Computed values

We ran PET-OMat-S (machine-learned potential) on tetragonal Nb₃Pt₂ (No. 139) (remark: without LO-TO splitting) and found that its highest phonon wavenumber at q = 0 (without LO–TO splitting) is 229 cm^-1.

We ran r2SCAN+D3(BJ) on cubic HfZr₃N₄ (No. 221) and found that its cell volume per atom is 11.8 A^3/atom.

When stannite-type copper cadmium tin selenide (+3% uniaxial strain parallel to [001]) is calculated with HSE06, the computed smallest direct gap is 0.705 eV, the energy relative to the unstrained structure is 2.887 meV/atom and the applied uniaxial stress (σ > 0 for tension) is 1.255 GPa. Measurements on unstrained Cu2CdSnSe4 (stannite, I-42m) find a band gap of 0.9 eV (298 K).

We ran PBEsol on monoclinic Be₂ZnSe₃ (No. 9) (ε_biax = +1.2% in the (001) plane) and found that its lowest Γ-point phonon frequency excluding acoustic modes (imaginary reported as negative) is 73.90 cm^-1, its mean clamped-ion dielectric constant is 6.520 and its polarization-averaged long-wavelength refractive index is 2.553.

When rhombohedral Ag₂ZrCl₆ (No. 148) (ε_biax = -1% in the (0001) plane) is calculated with PET-MAD-S 1.6+D3(BJ) (machine-learned potential), the lowest Γ-point phonon frequency excluding acoustic modes (imaginary reported as negative) is 37.92 cm^-1.

We ran HSE06 on tetragonal SrPb₂SnTe₄ (No. 123) and found that its ΘD (elastic) is 190.0 K.

When triclinic LiI₂ (No. 2) is calculated with PBEsol, the D_calc is 4.023 g/cm^3, the average distance from each atom to its closest neighbor is 2.736 Å, the unit cell dimension a is 4.533 Å, the b-axis length is 4.540 Å, the lattice constant c is 12.08 Å and the mean first-shell distance ⟨R⟩ for the I site is 3.076 Å.

We ran r2SCAN+rVV10 on trigonal Fe₂Co (No. 164) (ε_biax = -3% in the (0001) plane) and found that its net magnetization is 2.38 μB/atom.